Computed values

DFT (r2SCAN) gives BaHf(PO₄)₂ in C2/m, #12 a formation enthalpy of -3.1 eV atom⁻¹.
DFT (r2SCAN) predicts that AcPuN3 in C2/m has a net magnetic moment μ of 0.0 μ_B/atom.
DFT (r2SCAN) predicts that Ca₃Fe₂Ge₇ in Cmmm, #65 has a net magnetic moment μ of 0.0 μ_B/atom.
DFT (r2SCAN) predicts that Y₈CP₃Se₃ in R-3m, #166 has a theoretical bandgap energy of 0.0 eV.
DFT (r2SCAN) gives BaAu₄In₄ in P4₂/nmc, #137 a reflectance at 450 nm of 63 %, a reflectance at 550 nm of 66 %, a reflectance at 633 nm of 65 % and a reflectance at 650 nm of 65 %.
DFT (r2SCAN) gives Ba₃PbF₈ in I4/mmm, #139 a barium 5p occupation number per atom of 5.9, a centroid of the occupied Ba 5p PDOS (E_VBM = 0) of -9.28 eV, a lead 6s occupation number per atom of 1.9, a centroid of the occupied Pb 6s PDOS (E_VBM = 0) of -4.21 eV, a lead 6p occupation number per atom of 0.7 and a centroid of the occupied Pb 6p PDOS (E_VBM = 0) of -2.78 eV.
r2SCAN+rVV10 gives MgNpCl6 in R-3 a ΔE_hull of 16 meV atom⁻¹, a cohesive energy of the solid of 4.01 eV atom⁻¹, a density of 3.88 g cm⁻³ and a formation energy E_f calculated with spin–orbit coupling (SOC) of -2.183 eV atom⁻¹.
r2SCAN+rVV10 predicts that Rb₂PuI₄Cl₂ in P-1, #2 has a net magnetic moment μ of 0.0 μ_B/atom.
DFT (r2SCAN) gives La₃WO₆Cl₃ in P6₃/m, #176 an in-plane electron effective mass m*ab of 25 mₑ and a me* along c of 2.5 mₑ.
DFT (r2SCAN) predicts that Y₂Mo₂Ge₂C in C2/m, #12 has an absorptive part ε2 of the interband dielectric function averaged from 800 to 2500 nm of 26.
DFT (r2SCAN) predicts that Mn₂FeRuN₄ in P1, #1 has a product of resistivity and electron mean free path along the least favourable axis of 38.8 ×10⁻¹⁶ Ω m².
DFT (r2SCAN) predicts that Au₂InGa₃ in P-1, #2 has an indium electric field gradient (Vzz) of -12.2 ×10²¹ V/m², an indium electric field gradient (EFG) asymmetry parameter of 0.37, an abs(CQ) for In of 227 MHz and a max. NQR freq. (In) of 37.5 MHz.
r2SCAN+U predicts that ZnSc2VO6 in P1 has a shear elastic modulus of 69.1 GPa, an elastic modulus of 180 GPa, a Poisson's ratio (μ) of 0.30, a density of 4.58 g cm⁻³, a bulk modulus −V(∂P/∂V) of 146 GPa and an AU of 0.61.
DFT (r2SCAN) gives Sc₄SbSe₂ in Cmcm, #63 (remark: metallic, and in good metals electrons carry most of the heat) a B/G of 2.32, a longitudinal sound velocity of 5.11 km s⁻¹, a transverse sound velocity of 2.67 km s⁻¹, an average sound velocity of 2.99 km s⁻¹, a characteristic Debye temperature Θ of 317 K and an amorphous limit of the lattice thermal conductivity of 0.74 W/m-K.
r2SCAN+rVV10 predicts that Ba₃Ta₂S₈ in R-3m, #166 has an elastic tensor component C11 of 60.8 GPa, an elastic tensor component C12 of 27.3 GPa, an elastic tensor component C13 of 30.5 GPa, an elastic tensor component C33 of 102 GPa, an elastic tensor component C44 of 14.0 GPa and an elastic tensor component C14 of 0.3 GPa.
DFT (r2SCAN) gives La₃Cu₄Zn₂ in C2/m, #12 a colour parameter L* of 85, an a* coordinate in CIELAB color space of 2, a b* of 20 and a colour coordinate C* (CIELAB) of 20.